Calculated properties

At the r2SCAN level, a (110) slab of niobium nitride Nb₄N₅ [I4/m, No. 87] (t_film = 9.7 Å) shows a surface energy per unit area of 2.33 J m-2.

According to WC, the (11-20) surface of Co4NiCu2 [R3m] (6.1 Å film) has a magnetic moment per atom of 1.10 μ_B/atom.

At the r²SCAN+SOC level, a neutral Pt-on-Ga antisite defect in Ca-Pt-Ga compound CaPtGa [P-6m2, No. 187] (36-atom host supercell, chemical potentials taken from the elemental phases) shows an energy of formation of 0.16 eV.

According to PET-OMat-S (machine-learned potential), a neutral Sn vacancy in SnPtS3Te [P3m1] (24-atom cell, from the pure elements) (remark: doubtful: it includes the strain energy of another functional's geometry) has an energy of formation of 0.91 eV.

According to HSE06, Au replacing Pd (site 2 of 2) in palladium pyrophosphate [C2/c, No. 15] (sublattice concentration 1/8) has a lattice parameter a of 13.25 Å, a b-axis lattice constant of 5.446 Å, a c lattice constant of 8.107 Å, a mean dopant-site bond length (CN = 4) of 2.149 Å and a change in average atomic volume of 1.447 %.

At the PBEsol+SOC level, a neutral In vacancy defect (site 1 of 2) in In₂Al₄N₅As [P3m1, No. 156] (48-atom simulation cell) (remark: doubtful: the moment doesn't fit the electron count, so bands are partly filled on this k-mesh) shows a total spin moment per cell of 1.216 μB, a maximum local spin moment of 0.272 μB and a largest orbital moment magnitude on any atom of 0.002 μB.

At the r2SCAN level, the (110) surface of YZr4Ru5 [P4/mmm] (4.6 Å film) shows a mean NN distance of 2.626 Å, a height difference between the highest and lowest nuclei in the film of 2.575 Å and a minimum interatomic distance of 2.555 Å.

At the mBJ level, In₂TeS₅ [P1, No. 1] shows a computed bandgap energy of 2.48 eV.

At the HSE06 level, a neutral Ga vacancy defect (site 1 of 2) in RaGa₂SiSe₆ [P1, No. 1] (30-atom simulation cell) shows a computed widest gap in the density of states around EF of 1.790 eV and a computed gap between the highest occupied and lowest unoccupied levels of 0.000 eV.

According to HSE06, the scandium bismuth selenide Sc₃BiSe₆ [P2₁/m, No. 11] has a computed bandgap energy of 1.94 eV.

According to r2SCAN, the (100) surface of CaMnOS [Cmc21] (9.4 Å film) (remark: not the ground state) has a magnetic moment per atom of 1.25 μ_B/atom.

At the r²SCAN+SOC level, a (100) slab of strontium palladium phosphide SrPdP [I4₁md, No. 109] (t_film = 10.5 Å) shows a computed bandgap energy of 0.00 eV.

According to HSE06, the tantalum bismuth sulfide Ta₃Bi₂S₆ [P6₃/mcm, No. 193] has a D(E) averaged from about 0.4 eV below to about 0.4 eV above EF of 0.307 states/eV per atom.

At the HSE06 level, cesium lithium molybdate [P6₃, No. 173] shows a cell volume per atom of 19.7 Å³/atom.

According to r2SCAN, Y2Ni4GeSb3 [C222] has a D(E) averaged from about 0.4 eV below to about 0.4 eV above EF of 0.442 states/eV per atom.

At the r2SCAN level, a (110) slab of scandium titanium antimonide ScTi₂Sb [Cmcm, No. 63] (t_film = 7.8 Å) shows a surface energy per unit area of 1.89 J m-2.

According to PET-OMat-S (machine-learned potential), Ag replacing Ni in Ir-Ni compound Ir₄Ni [R-3m, No. 166] (sublattice concentration 1/7) has a substitution energy of 1.02 eV.

At the r²SCAN+D3(BJ)-ATM level, As replacing P (4-fold site) in Sr₂Cu₄GeP₃ [P-4m2, No. 115] (sublattice concentration 1/12) shows a D(E) averaged from about 0.4 eV below to about 0.4 eV above EF of 0.287 states/eV per atom.

At the HISS level, a 2D sheet of calcium manganese iodide Ca₂MnI₆ [R-3, No. 148] (thickness of 2 layers) shows a computed bandgap energy of 4.78 eV.

At the r2SCAN level, HfFe2Ni3 [Imm2] shows a ρ_calc of 10.18 g cm⁻³, a mean NN distance of 2.460 Å, a lattice parameter a of 4.679 Å, a b-axis lattice constant of 4.852 Å, a c lattice constant of 6.699 Å and an average distance between Fe and its 6 nearest neighbours of 2.364 Å.

At the HSE06 level, MgB₂C₂(001) [Pnnm, No. 58] (t_film = 8.3 Å) shows a surface energy per unit area of 2.66 J m-2.

At the PBEsol level, Cs2AgRhF6 [Fm-3m] shows a formation enthalpy of -2.00 eV per atom.

According to HSE06, the neutral He interstitial in KHO [P2₁/c, No. 14] (24-atom simulation cell) has a computed widest gap in the density of states around EF of 5.576 eV and a computed gap between the highest occupied and lowest unoccupied levels of 5.576 eV.

According to MACE-MPA-0 (machine-learned potential), D022 WNi₃ has a formation enthalpy of -0.08 eV per atom.

At the HSE06 level, CoAs₂O₆ [P-31m, No. 162] (remark: not the ground state) shows a cell volume per atom of 9.9 Å³/atom.

At the LDA level, Mg substituting for Ag (next to 6 Al and 3 Y) in YAgAl [P31m] (1 in 9) shows a D(E) averaged from about 0.4 eV below to about 0.4 eV above EF of 0.586 states/eV per atom.

According to r2SCAN, Pb replacing In in indium aluminum antimonide InAlSb₂ [Cm, No. 8] (sublattice concentration 1/9) has a lattice parameter a of 6.373 Å, a b-axis lattice constant of 5.730 Å, a c lattice constant of 6.355 Å, a mean dopant-site bond length (CN = 10) of 3.398 Å and a change in average atomic volume of 0.995 %.

According to r2SCAN, the yttrium bismuth antimonide Y₅Bi₄Sb [Immm, No. 71] has a D(E) averaged from about 0.4 eV below to about 0.4 eV above EF of 0.126 states/eV per atom.

According to PET-MAD-S 1.6 (machine-learned potential), a neutral Te vacancy (site 2 of 2) in Sc2Te3 [C2/m] (30-atom cell, Te-rich) has an energy of formation of 2.88 eV.

At the MACE-MPA-0 (machine-learned potential) level, Zr₆NO₂ [Pnnm, No. 58] shows a bulk elastic modulus of 173 GPa.

At the PET-MAD-S 1.6 (machine-learned potential) level, YAsS(010) [Pnma, No. 62] (t_film = 9.4 Å) shows a surface energy per unit area of 1.31 J m-2.

According to PBEsol, the neutral H interstitial in Al₂AsSb [Pmm2, No. 25] (48-atom host supercell, chemical potentials taken from the elemental phases) (remark: doubtful) has an energy of formation of 1.01 eV.